Simulation summary

Dissolved Co in WC in P-6m2 (rich limits set by the pure elements or spontaneous vacancies, ignoring other compounds) was studied in optB86b-vdW on r2SCAN geometries (remark: not checked against measurements), where its equilibrium interstitial diffusion activation energy Q in the W-rich limit, measured from its lowest-energy site equals 5.94 eV and its equilibrium interstitial diffusion activation energy Q in the C-rich limit, measured from its lowest-energy site equals 6.43 eV.
The reaction H* + H* → H2(g) (recombinative desorption) at the two atoms of one dimer (Ge-H and Ge-H) on H-terminated Si(001)-(2×1) (2.36 nm² cell) was studied in transition-state theory on r2SCAN+rVV10 (remark: this method missed its lab check on barriers), where its decadic logarithm of the kinetic constant for passing over the barrier, k in s⁻¹, at 400 °C equals -2.8, its decadic logarithm of the kinetic constant for passing over the barrier, k in s⁻¹, at 600 °C equals 1.0, its decadic logarithm of the kinetic constant for passing over the barrier, k in s⁻¹, at 800 °C equals 3.4 and its decadic logarithm of the kinetic constant for passing over the barrier, k in s⁻¹, at 1000 °C equals 5.0.
Within HSE06 on r2SCAN geometries, an O atom (bonded to 3 Ga; 3.30 Å from the defect) at an O vacancy holding one H (charge -1; as H on metal; the missing O was bonded to 3 Ga; nearest metals Ga at 1.3 Å, Ga at 1.6 Å, Ga at 2.6 Å, Ga at 3.5 Å and Ga at 3.5 Å) in amorphous Ga2O3 (a-Ga2O3) (remark: such values missed their lab check; a learned potential made the glass; metals trap two of the electrons, and in HSE06 such forms are almost never as stable as charge +1) is found to have a ¹⁷O QCC (C_Q) of 5.90 MHz.
oxygen vacancy near the a-SiO2/a-InGaZnO4 interface (model 2) (5.5 Å into the amorphous InGaZnO4 from interface 2, at a site bonded to 3 Ga + 1 In) was studied in DFT-r2SCAN (remark: one site in one model; one charge is only metastable; the glass itself may hold the carrier; not converged with the cell's size; the same calculation in HSE06 missed its lab check), where its thermodynamic transition level ε(+1/0) relative to the valence band maximum of amorphous InGaZnO4 equals 2.03 eV.
the gas-phase dissociative ionization e⁻ + AsOBr3 → AsBr3 + O⁺ + 2 e⁻ was studied in B2GP-PLYP-D3(BJ)//ωB97X-D3(BJ) (remark: not checked against measurements), where its thermochemical reaction threshold ΔE(0 K) equals 16.67 eV.
One N2 molecule in organosilicate glass (SiCOH) in porous form (methyl:Si = 2:3, cell formula Si27C18O45H54) was studied in rev-vdW-DF2 on r2SCAN+rVV10 geometries (remark: not checked against measurements; the glass is a bond-switching model), where its insertion energy at the most favorable site (from the gas phase, negative when bound, median across 5 cells) equals -0.20 eV.
Within transition-state theory on optB88-vdW//r2SCAN+rVV10, the reaction Mo(CO)6 → Mo(CO)5* + CO* at a full inhibitor layer of benzotriazole (bound by benzotriazole → C6H5N3*; 2.0 per nm²) on bare Mo(110) (1.54 nm² cell, gas at 10 Pa) (remark: not checked against measurements; a higher saddle may lie on the way; from a constrained structure, not a true saddle; the inhibitors move aside, over an unknown barrier; with estimated vibrations) is found to have a base-10 logarithm of the unimolecular rate constant from the adsorbed state in s⁻¹ at 250 °C of 12.7, a log k_b (base 10, backward reaction, s⁻¹) at 250 °C of 4.8 and a log10 of forward reaction events per site per second at 250 °C, disregarding the reverse reaction of 4.1.
Within TASK, an O vacancy near the interface in Hf0.5Zr0.5O2/SiO2/Si(001) (2.8 Å into the amorphous Hf0.5Zr0.5O2 from interface 3, the second interface of SiO2 with Hf0.5Zr0.5O2, at a site bonded to 1 Hf + 3 Zr) (remark: one site in one model; shallow levels aren't counted; the defect moves or rebonds away from this site; a lower structure may be missing) is found to have a thermodynamically stable charge state with the Fermi level at the Si valence band maximum of 2 e and an equilibrium defect charge for the Fermi level at E_C of Si of 0.00 e.
Within DFT-r2SCAN, an O atom (bonded to 1 In and 2 Zn; 2.55 Å from the defect) at an O vacancy holding one H (charge -1; as H on metal; the missing O was bonded to 1 In, 1 Ga and 2 Zn; nearest metals Zn at 1.7 Å, Zn at 1.8 Å, Ga at 1.8 Å, In at 2.6 Å and Zn at 3.3 Å) in amorphous InGaZnO4 (cooled at 270 K/ps) (remark: not checked against measurements; a learned potential made the glass; it may ionize in a larger cell; metals trap two of the electrons, and in HSE06 such forms are almost never as stable as charge +1; without the cell's charged background, about 0.2 eV higher per unit of positive charge; with the core hole its sign may differ) is found to have an initial-state O 1s core-level binding energy shift relative to the O average in the defect-free film of -0.71 eV and an initial-state O 1s core-level binding energy shift relative to the same atom in the defect-free structure of -0.26 eV.
The O_i defect in PdAl in P2_13 was studied in DFT-PBEsol (remark: not checked against measurements), where its formation energy above that of the most favorable O site, at the Pd-rich extreme where the formation energy of a native defect falls to zero equals 0.00 eV, its formation energy above that of the most favorable O site, at the Al-rich extreme where the formation energy of a native defect falls to zero equals 0.90 eV and its relative formation energy of O (most stable site = 0) at chemical potentials midway between the two limits equals 0.10 eV.
Within DFT-r2SCAN, an O atom (bonded to 2 In and 1 Ga; 2.37 Å from the defect) at interstitial H (charge -1; as a hydroxyl; nearest metals Zn at 2.5 Å, Ga at 2.5 Å, In at 2.7 Å, In at 2.8 Å and Ga at 3.0 Å) in In-Ga-Zn oxide (amorphous, 3:2:1 metal atomic ratio) (remark: such values missed their lab check; a learned potential made the glass; metals trap two of the electrons, and in HSE06 such forms are almost never as stable as charge +1) is found to have a ¹⁷O QCC (C_Q) of 5.24 MHz and an asymmetry η_Q of the quadrupole coupling tensor of 0.42.
an isolated pair of neutral B and Br atoms (lowest electronic state found, spin-unrestricted) was studied in scalar-relativistic r2SCAN, where its ⟨S²⟩ value at R = 1.5 Å equals 0.00 and its ⟨S²⟩ value at R = 1.6 Å equals 0.00.
Within r2SCAN + transition-state theory with a kT/h prefactor, a Si dangling bond (backed by three O) near the interface of SiO2 on Si(001) (model 2) (2.6 Å into the amorphous SiO2 from interface 1, total charge 0, reaction: Si-H + NH3 → Si-NH2 + H2) (remark: one path at one site in one model; not checked against measurements) is found to have a log10 of the zero-point-energy-corrected forward reaction frequency in Hz (s⁻¹) at 125 °C of -12.5, a log10 of the zero-point-energy-corrected forward reaction frequency in Hz (s⁻¹) at 400 °C of -1.9, a log10(k_reverse [s⁻¹]) at 125 °C, incl. ZPE of -17.8 and a log10(k_reverse [s⁻¹]) at 400 °C, incl. ZPE of -5.0.
wurtzite AlN containing 33.3 at.% scandium relative to total cations ((0001) film at +2% biaxial strain, one quasi-random Al32Sc16N48 cell, uniform polarization reversal through the layered hexagonal structure) was studied in DFT (LDA), where its ferroelectric polarization P_s along c, half of the total reversal 2P_s equals 89.6 μC cm⁻².
Within r2SCAN+rVV10, initially bare monoclinic HfO2(-111), after adsorbing 6.9 HCl per nm² (1.31 nm² cell) (remark: a rebuilt layer, which a real surface needn't reach) is found to have a ⟨q_Bader⟩ before modification, surface O sites taking up 1 added H of -1.38 e, a mean Bader charge of surface O bonded to 1 added H, after modification of -1.35 e, a mean d(O–Hf) of intact back bonds, pre-modification, surface O receiving 1 added H of 2.179 Å and an average length of the unbroken O–Hf back bonds after surface modification, for surface O atoms with 1 added H attached of 2.229 Å.
Intact adsorbed AsH3 on bare NiAl (110) substrate (coverage 1.08 per nm²) was studied in r2SCAN on r2SCAN+rVV10 geometries (remark: at best metastable, as a reacted form is lower), where its Φ_(surface+adsorbate) equals 4.15 eV.
the Ca–Zn pair (neutral atoms, isolated) (lowest electronic state found, relative to the separate atoms) was studied in scalar-relativistic r2SCAN (remark: not checked against measurements), where its energy relative to the separated atoms at R = 1.1 Å equals 57.12 eV, its energy relative to the separated atoms at R = 1.2 Å equals 38.08 eV, its energy relative to the separated atoms at R = 1.3 Å equals 25.80 eV, its energy relative to the separated atoms at R = 1.4 Å equals 17.88 eV, its energy relative to the separated atoms at R = 1.5 Å equals 12.72 eV and its energy relative to the separated atoms at R = 1.6 Å equals 9.277 eV.
Within RPBE, O at the coincidence interface of Cu(111) with Ru(0001) (one solute atom per 0.72 nm², matched at 13:12 surface cells, rotated by 16.1°, Ru strained by -2.7% and -2.7%) (remark: the same calculation in r2SCAN missed its lab check; an idealized interface, with no sites tried inside the Ru; the conductor would break within itself first) is found to have a Rice-Wang change in work of separation per solute atom, solute on the Ru fracture surface (negative if embrittling) of -2.14 eV.
solid In(C5H10NOS)3 (C5H10NOS has SMILES CCN(CC)C(=O)[S-]) (molecular crystal, space group P-1, 2 formula units per primitive cell) was studied in rev-vdW-DF2, where its mean In–O bond distance equals 2.321 Å, its mean In–S bond distance equals 2.546 Å, its min. intermol. O-H dist. equals 2.26 Å, its min. intermol. S-H dist. equals 2.71 Å and its min. intermol. C-H dist. equals 2.72 Å.
LaRhIn5 in P4/mmm (r2SCAN structure) was studied in HSE06 + Boltzmann transport with a constant mean free path (remark: not checked against measurements), where its three-axis-averaged transverse orbital Δρ/ρ(0) at Bℓ = 100 T nm (ℓ the mean free path) equals 1.9 %, its three-axis-averaged transverse orbital Δρ/ρ(0) at Bℓ = 1000 T nm (ℓ the mean free path) equals 39 %, its longitudinal Lorentz-force magnetoresistance Δρ/ρ_0 (three-axis mean, B × mean free path = 100 T nm) equals 0.62 % and its longitudinal Lorentz-force magnetoresistance Δρ/ρ_0 (three-axis mean, B × mean free path = 1000 T nm) equals 10 %.
Within ωB97M-V/SMD//B3LYP-D4, the F⁻-assisted aqueous reaction Si(NHSiH3)2F-NHSiH3 + H2O (Si–N cleavage, silicon nitride cluster model) (3 further explicit waters, etchant at 1 mol/L, associative path) (remark: this method missed its lab check; ωB97M-V's Si-N barriers are far below those from measured etch rates) is found to have an in vacuo electronic energy contribution to the free energy of activation at 25 °C of -51.8 kJ/mol, a continuum solvation contribution to the Gibbs energy of activation at 25 °C of 42.7 kJ/mol, a vibrational zero-point term in the activation Gibbs energy at T = 25 °C of 11.6 kJ/mol, a thermal contribution to the activation enthalpy (excluding zero-point energy) at 25 °C of -2.6 kJ/mol and a -TΔS term in the Gibbs free energy barrier at 25 °C of 61.6 kJ/mol.
near-interfacial V_O defect containing 2 added H atoms, a-HfO2 on a-InGaZnO4 (0.0 Å into the amorphous HfO2 from interface 1) was studied in DFT-HSE06 (remark: one site in one model; includes a wider rearrangement of the stack; a lower structure may be missing; the passivant doesn't stay bonded at the defect; its depth differs with its charge; not checked against measurements), where its BE (positive if bound) vs. 2 separate interstitial H 5.6 Å into a-HfO2, E_F set at the a-InGaZnO4 VBM equals -0.25 eV, its energy gained by binding 2 separate interstitial H atoms from 5.6 Å into a-HfO2 (positive if bound), E_F at the middle of the a-InGaZnO4 band gap equals -0.25 eV and its binding energy (positive if bound) relative to 2 separate atoms of interstitial H 5.6 Å into the amorphous HfO2, Fermi level at the CBM of amorphous InGaZnO4 equals -0.25 eV.
Within r2SCAN-D4//ωB97X-D3(BJ), the reaction FeOBr(g) + e⁻ → FeO⁺(g) + Br(g) + 2e⁻ (remark: not checked against measurements) is found to have a thermochemical reaction threshold ΔE(0 K) of 12.18 eV.
the reaction Mo((CH3)3CN)(NH3)* → Mo((CH3)3CNH)(NH2)* on Mo/N-terminated β-Mo2N(001) was studied in rev-vdW-DF2, where its N-H bond length in the transition state (breaking bond) equals 1.33 Å, its TS N···H distance (bond formation) equals 1.34 Å, its ν‡ (magnitude of the imaginary frequency, fixed slab) equals 1556 cm-1, its q_Bader(ads) at the TS equals -0.28 e and its zero-point energy correction to the forward activation energy equals -0.15 eV.
Within r2SCAN + a Boltzmann size-effect model, TaB in Cmcm ((010) top surface, current in that plane and perpendicular to [001], single crystal with fully diffuse surfaces) (remark: not checked against measurements; its bulk resistivity comes from a calculation that missed its lab check) is found to have a resistivity of a 5 nm wide square wire at 295 K of 59.9 μΩ-cm, a resistivity of a 10 nm wide square wire at 295 K of 35.6 μΩ-cm and a resistivity of a 20 nm wide square wire at 295 K of 23.3 μΩ-cm.
N2* → 2 N* on F-precovered Ir(211) (11.0 F/nm²) (1.09 nm² cell) was studied in harmonic transition-state theory on optB88-vdW//rev-vdW-DF2 (remark: the same calculation in rev-vdW-DF2 missed its lab check on clean surfaces' barriers; the layer rearranges into a higher form than its reference, and a lower one may exist; the barrier may be too high, as the path starts above the reactants' lowest state), where its log10(k_1/s⁻¹), forward step, T = 200 °C equals -11.9, its log10(k_1/s⁻¹), forward step, T = 300 °C equals -7.8, its log10(k_1/s⁻¹), forward step, T = 400 °C equals -4.9 and its lg(k_rev/s⁻¹) at 300 °C, site-normalised, unit coverages equals 8.6.
CH3CCH on Si-terminated Mo3Si(110) was studied in rev-vdW-DF2 (remark: this method missed its lab check), where its adsorption energy E_ads (negative = bound) equals -2.22 eV and its formation energy ΔE_f with respect to gaseous CH4 and H2 equals 2.62 eV.
Within DFT-r2SCAN, an O atom (bonded to 1 Ga and 2 Zn; 3.12 Å from the defect) at an O vacancy holding one H (charge -1; as H on metal; the missing O was bonded to 1 Ga and 3 Zn; nearest metals Zn at 1.4 Å, Zn at 1.4 Å, Zn at 1.6 Å, Zn at 3.4 Å and Zn at 3.4 Å) in In-Ga-Zn oxide (amorphous, 1:3:6 metal atomic ratio) (remark: not checked against measurements; a learned potential made the glass; metals trap two of the electrons, and in HSE06 such forms are almost never as stable as charge +1; without the cell's charged background, about 0.2 eV higher per unit of positive charge; with the core hole its sign may differ) is found to have an initial-state O 1s core-level binding energy shift relative to the O average in the defect-free film of -0.14 eV and an initial-state O 1s core-level binding energy shift relative to the same atom in the defect-free structure of -0.05 eV.
Within PBE0-D3(BJ), the gas-phase reaction ZrH3 → ZrH2 + H is found to have a Zr-H bond length to the leaving ligand in the reactant of 1.856 Å, a summed Wiberg-Mayer bond order to the departing ligand of 0.89, a compliance-based force constant of the bond that breaks of 157 N/m, a Bader fragment charge of the leaving ligand before dissociation of -0.57 e and a D_e (frozen fragment geometries) of 301 kJ/mol.
the H–Sr pair (neutral atoms, isolated) (lowest electronic state found, relative to the separate atoms) was studied in scalar-relativistic MP2 (remark: not checked against measurements; less sure, as one determinant describes the pair poorly), where its energy relative to the separated atoms at R = 0.8 Å equals 27.21 eV.
CCOH* → CCO* + H* on Cu(111) was studied in rev-vdW-DF2 (remark: not checked against measurements), where its energy of reaction with all species adsorbed separately equals -1.03 eV.
The etch step (*Si)SiHF2 + HF(g) + H2O(g) → *SiH + H2O(g) + SiHF3(g) (HF breaking the last Si-Si back bond, with H2O as the proton's relay) on Si(111) covered by 1 ML H (one per top Si atom) (1.15 nm² cell) was studied in transition-state theory on HSE06-D3(BJ)//r2SCAN+rVV10 (remark: r2SCAN+rVV10 missed its lab check on barriers), where its lg(k/s⁻¹) at 25 °C, reactant already adsorbed equals -7.1, its lg(k/s⁻¹) at 250 °C, reactant already adsorbed equals 0.5 and its lg(k/s⁻¹) at 600 °C, reactant already adsorbed equals 4.5.